Calculated properties

Compound  System  Method  Remark  Result
interstitial hydrogen near the interface between HfO2 and Si(001)  3.7 Å into the Si from interface 1, the upper (001) face of Si against HfO2, bonded to 2 Si at charge +1, bonded to 1 Si at charge -1  r²SCAN  one site in one model; shallow levels aren't counted; its depth differs with its charge  most stable defect charge state with the Fermi energy at the top of the silicon valence band 1 e; q(E_F = E_C), Si -1 e
dissociation step cyclo[CH(SiI2)CHCHCHCH]_ads → Cp_ads + SiI2_ads on a tetragonal MoSi2(112) slab terminated by Si  -  harmonic transition-state theory on RPBE//rev-vdW-DF2  the surface itself rearranges  log10 k_fwd (s⁻¹) at 200 °C 3.8; log10 k_fwd (s⁻¹) at 300 °C 5.6; log10 k_fwd (s⁻¹) at 400 °C 6.9